HSE03 predicts that the (100) Cd2ZnS3 surface (Pmn21) (8.0 Å film) has a conduction band minimum below the vacuum level of 3.83 eV.
r²SCAN+rVV10 gives a 2D form of RhTeCl (C2/m) (1 layer) a conduction band minimum below the vacuum level of 4.38 eV.
HISS gives the (010) Sc2Se3 surface (Fddd) (10.7 Å film) a conduction band minimum below the vacuum level of 4.03 eV.
r²SCAN+D3(BJ)+SOC predicts that a 2D form of CuAlTe2 (Pm) (1 layer) has a conduction band minimum below the vacuum level of 3.22 eV.